* gas-phase oxidative addition Rh(MeCp) + GeH4 → RhH(GeH3)(MeCp): ωB97X-D3(BJ) (remark: a species has a lower, rearranged form; a species has a lower isomer) Rh Hirshfeld charge (product) 0.24 e